Formula	Symmetry	System	Theory	Substitution energy [eV]
Hg₂SiTe₄	I4̄	Al_Si, 1 out of 5	MACE-MPA-0 (machine-learned potential)	-1.0